First-principles data

- HCl on bare θ-TaN(0001) with an Ta outermost layer, molecular adsorption, coverage 1.12 nm⁻²: vdW-DF2 (remark: the surface is metastable, as it has a lower form; at best metastable, as a reacted form is lower in r2SCAN+rVV10) shortest bond from adsorbate Cl to surface Ta 2.92 Å